Computed values

Task: estimate the PBE+D3(BJ) result for ZrHf3S5Se3 [Cm] ((100)-plane biaxial strain: +0.5%).
Answer: harmonic average of the effective mass of holes over crystal directions 0.365 m0, E_strain 0.571 meV atom⁻¹ and half-trace of the in-plane stress tensor (compression negative) 0.774 GPa

Task: estimate the DFT-LDA result for SnTiBa2O6 [Fm-3m] (remark: doubtful).
Answer: harmonic average of the effective mass of holes over crystal directions 1.089 m0

Task: estimate the GGA-PBEsol result for TiMoTe4 [P4/mmm] ((001)-plane biaxial strain: -0.75%).
Answer: lattice parameter a 4.703 Å, c 6.729 Å, crystal density 7.300 g/cm3, average nearest-neighbor distance 2.878 Å, minimum distance from Ti to its nearest neighbors 2.912 Å and longest Ti–neighbour distance in the first coordination sphere 2.912 Å

Task: estimate the GGA-PBEsol result for MnN [Fm-3m] (remark: not the ground state).
Answer: V/N 8.3 A^3/atom

Q: What does PBE+U give for Li2Ni3TeO8 [R-3m]?
A: The V/N is 10.7 A^3/atom.

Task: estimate the SevenNet-0 (machine-learned potential) result for SnMg2SiO6 [R3].
Answer: bulk modulus B 158 GPa

Task: estimate the HSE06@PBE result for In2CdSe4 [I-42m].
Answer: theoretical bandgap energy 1.49 eV
In experiments on In2CdSe4 (pseudocubic, P-42m), the band gap is 1.61 eV (300 K, indirect, optical).

Q: What does GGA-PBE give for Nb2TaAsO10 [Pm] (with the lattice vectors of TaNb2VO10)?
A: The m_e* is 1.33 m0.